Simulation summary

Within r2SCAN+D3(BJ)-ATM, ZnCdAl2Cl8 [P1] is found to have a formation enthalpy of -1.56 eV atom⁻¹.